First-principles data

Within r2SCAN+rVV10, a ferroelectric Pca2_1 Hf0.5Zr0.5O2(001) film sandwiched between N-terminated TiN(111) electrodes under short-circuit conditions (8 cation planes thick, ordered alloy, rock-salt TiN strained to fit the film, abrupt single-domain model, polarization counted from cubic fluorite, with 1/2 O added for each outermost cation at its top interface) (remark: not checked against measurements; an electrode reconstructed; such voltages were far off in lab checks, mostly with the wrong sign) is found to have an internal bias voltage at zero displacement field (top minus bottom electron barrier height) of -0.34 V. Within PBEsol on r2SCAN+rVV10 geometries, a zero-bias MIM junction of FE Hf0.5Zr0.5O2(001) (Pca2_1) with W(110) on both sides (8 cation planes thick, ordered alloy, bcc W strained to fit the film, abrupt single-domain model, polarization counted from cubic fluorite, with Mo in place of the metal of the electrode's first plane at its top interface) (remark: not checked against measurements; such voltages were far off in lab checks, mostly with the wrong sign) is found to have an internal bias voltage at zero displacement field (top minus bottom electron barrier height) of -0.13 V. Within r2SCAN+rVV10, a zero-bias MIM junction of FE Hf0.5Zr0.5O2(111) (Pca2_1) with Ru(0001) on both sides (6 cation planes thick, ordered alloy, hcp Ru strained to fit the film, abrupt single-domain model, polarization counted from cubic fluorite, with Pt in place of the metal of the electrode's first plane at its top interface) (remark: not checked against measurements; such voltages were far off in lab checks, mostly with the wrong sign) is found to have an internal bias voltage at zero displacement field (top minus bottom electron barrier height) of 0.27 V. Within TASK on r2SCAN+rVV10 geometries, a short-circuited Pt(111)/Hf0.5Zr0.5O2(111)/Pt(111) capacitor with the film in the ferroelectric Pca2_1 phase (6 cation planes thick, ordered alloy, fcc Pt strained to fit the film, abrupt single-domain model, polarization counted from cubic fluorite, with 1/2 H added for each outermost cation at its top interface) (remark: not checked against measurements; an electrode reconstructed; such voltages were far off in lab checks, mostly with the wrong sign) is found to have an internal bias voltage at zero displacement field (top minus bottom electron barrier height) of -0.28 V.